{"compound": "K5AgPb3I12", "space_group": "Pm, monoclinic", "method": "HSEsol", "volume [Å³ per atom]": 46.6}